DFT results

crystal, case, functional, remark, position of the 5th of 5 absorption peaks at the O K edge [eV]
amorphous InGaZnO₄ generated with a cooling rate of 270 K/ps, "O atom (neighbours Ga at 1.80 Å (which has 4 O), Zn at 1.93 Å (4 O), In at 2.25 Å (6 O)), defect-free, quenched sample 4, 1 eV broadening, energy scale calibrated to ZnO's measured peak", r2SCAN with half a core hole, such values missed their lab check; a learned potential made the glass, 546.4
amorphous In-Zn-O with In:Zn = 1:5, "O atom (neighbours Zn at 1.88 Å (which has 4 O), Zn at 1.92 Å (4 O), In at 2.09 Å (5 O)), defect-free, quenched sample 1, 1 eV broadening, energy scale calibrated to ZnO's measured peak", LAK with a full core hole on r2SCAN geometries, such values missed their lab check; a learned potential made the glass, 546.7
amorphous indium gallium zinc oxide with an atomic ratio of In:Ga:Zn = 2:1:3, "O atom (neighbours Zn at 2.01 Å (which has 4 O), Zn at 2.04 Å (5 O), In at 2.12 Å (5 O), In at 2.15 Å (5 O); 2.12 Å from the defect) at an O vacancy (charge +2; the missing O was bonded to 1 In, 1 Ga and 2 Zn; nearest metals Zn at 1.8 Å, In at 2.1 Å, Zn at 2.5 Å, Ga at 2.7 Å and Zn at 3.1 Å), 1 eV broadening, energy scale calibrated to ZnO's measured peak", LAK with a full core hole on r2SCAN geometries, such values missed their lab check; a learned potential made the glass; includes a lasting rearrangement of the glass, 545.8
amorphous In-Zn-O with In:Zn = 2:1, "O atom (neighbours Zn at 2.03 Å (which has 4 O), Zn at 2.08 Å (4 O), In at 2.09 Å (5 O), In at 2.17 Å (5 O); 3.36 Å from the defect) at an O vacancy (charge +2; the missing O was bonded to 3 In; nearest metals In at 2.0 Å, In at 2.3 Å, Zn at 3.3 Å, In at 3.3 Å and In at 3.6 Å), 1 eV broadening, energy scale calibrated to ZnO's measured peak", LAK with a full core hole on r2SCAN geometries, such values missed their lab check; a learned potential made the glass; the structure isn't a minimum in HSE06; includes a lasting rearrangement of the glass, 546.1